Simulation summary

[GGA-PBEsol] orthorhombic CuGa3AsPTe2 [I212121]: E_mix (ref. CuGa3As2Te2 and CuGa3P2Te2, both P-4m2) = 0.533 meV per atom